HSE06 ΔSCF on r²SCAN geometries run on InGaZnO₄ in a low-density amorphous state at 5.53 g/cm³, O atom (neighbours Ga at 1.85 Å (which has 4 O), In at 2.11 Å (4 O), In at 2.12 Å (5 O); 3.86 Å from the defect) at an O vacancy holding one H (charge +1; as H on metal; the missing O was bonded to 2 In and 1 Ga; nearest metals In at 2.0 Å, In at 2.2 Å, Ga at 2.9 Å, Ga at 3.1 Å and Zn at 3.2 Å) (remark: not checked against measurements; a learned potential made the glass; without the cell's charged background, about 0.2 eV higher per unit of positive charge) finished: O 1s XPS binding energy shift vs. the mean over O atoms in the defect-free film = 0.11 eV